Task: estimate the harmonic transition-state theory on optB88-vdW//rev-vdW-DF2 result for the reaction Ru(EtCp)(dmpd)* → Ru(CH3C(CH)CHC(CH2)CH3)(EtCp)* + H* on Ru(0001) precovered with 5.0 H per nm² (1.59 nm² cell, dmpd: 2,4-dimethylpentadienyl) (remark: the same calculation in rev-vdW-DF2 missed its lab check on clean surfaces' barriers; the search may have missed a lower arrangement of the layer; any barrier to entering the layer is left out; may be too fast, as any rise to the separated fragments isn't counted).
Answer: log₁₀ of the reaction probability per gas-surface collision at 300 °C, without blocking by the layer 0.0

Q: What does harmonic transition-state theory on r2SCAN+rVV10//rev-vdW-DF2 give for the reaction MoH2Cp2* → MoH2(Cp)* + (Cp)* on Mo(110) precovered with 1.1 (Cp) per nm² (periodic surface cell of 1.75 square nanometres) (remark: the same calculation in rev-vdW-DF2 missed its lab check on clean surfaces' barriers; the barrier may be far too high, as the path may not begin at the reactant's lowest pose; may be too fast, as any rise to the separated fragments isn't counted)?
A: The log₁₀ of the reaction probability per gas-surface collision at 300 °C, without blocking by the layer is 0.0.

Q: What does harmonic transition-state theory on rev-vdW-DF2 give for the reaction Rh(cod)(Cp)* → Rh(cyclo[CCHCHCHCH])(cod)* + H* on Rh(111) precovered with 5.1 H per nm² (1.57 nm² cell, cod: 1,5-cyclooctadiene) (remark: this method missed its lab check on clean surfaces' barriers; the barrier may be too high, as the path starts above the reactants' lowest state; any barrier to entering the layer is left out; may be too fast, as any rise to the separated fragments isn't counted)?
A: The log₁₀ of the reaction probability per gas-surface collision at 300 °C, without blocking by the layer is 0.0.